Simulation summary

monoclinic NiPd₃Si₄ [P2₁/m] by r²SCAN => magnetic moment per atom 0.00 μB per atom